First-principles data

crystal  symmetry  system  functional  remark  result
BaSrCu2Cr2As4  C222  -  HSE06  -  E$_{form}$ -0.66 eV/atom
tetragonal ScAu$_5$Si  P4/mmm, tetragonal  -  r2SCAN  -  N(E) within ~0.2 eV of E$_F$ 0.451 states/eV per atom
rhombohedral MgZnSeTe  R3m, rhombohedral  +1.6% equibiaxial strain in (0001), other strain components zero  PBEsol  without LO-TO splitting  maximum zone-center phonon frequency (no LO-TO splitting) 256 cm⁻¹
W8Al3C  P422  -  PBEsol  -  incompressibility 261 GPa
trigonal Ba$_2$SeH$_2$  P-3m1, trigonal  -  HSE06  -  frequency of the lowest Γ-point optical mode (negative values denote imaginary frequencies) 70.08 cm⁻¹
LaYFe2Ge2Si4  Amm2  on the lattice of LaYRu2Ge2Si4  r2SCAN  -  frequency of the lowest Γ-point optical mode (negative values denote imaginary frequencies) 78.49 cm⁻¹
monoclinic PbZn$_3$Se$_2$STe  Cm, monoclinic  -  SCAN  -  calculated band gap E$_g$ 1.34 eV
orthorhombic Sr$_2$HfO$_4$  Pbam, orthorhombic  +3% (001) biaxial strain  LDA  -  calculated minimum direct energy gap 3.282 eV
tetragonal V$_5$RhZn$_2$  P-4m2, tetragonal  -  MACE-MPA-0 (machine-learned potential)  -  mean atomic volume 13.5 Å³/atom
trigonal VMoP$_2$  P-3m1, trigonal  -  PBEsol+DMFT  -  max. long-lived d moment (PM state) 0.170 μ_B; largest instantaneous d-shell magnetic moment 1.843 μ_B; quasiparticle mass enhancement factor m*/m$_b$ 1.212
orthorhombic Ba$_4$SeTe$_3$  Pmmm, orthorhombic  4.5 GPa  r2SCAN  without LO-TO splitting  maximum zone-center phonon frequency (no LO-TO splitting) 137 cm⁻¹
zircon (ZrSiO$_4$)  -  +4.5% equibiaxial strain in (110), other strain components zero  PBEsol  -  total energy per atom referenced to zero strain 65.55 meV atom⁻¹; average in-plane stress (tensile positive) 19.49 GPa
tetragonal LiLuS$_2$  I4$_1$/amd, tetragonal  -  LDA  -  effective mass of electrons 0.32 mₑ
monoclinic HfMo$_2$TiN$_2$  Pm, monoclinic  -  r2SCAN  -  N(E) within ~0.2 eV of E$_F$ 0.429 states/eV per atom; isotropically averaged Drude plasma energy 4.351 eV; directionally averaged resistivity–mean free path product 12.35 10⁻¹⁶ Ω m²
tetragonal Cd$_3$ZnSe$_4$  I-42m, tetragonal  -  LDA  -  calculated minimum direct energy gap 0.523 eV
tetragonal CuHg$_2$GaS$_4$  I-42m, tetragonal  -  PBEsol  -  mean atomic volume 21.6 Å³/atom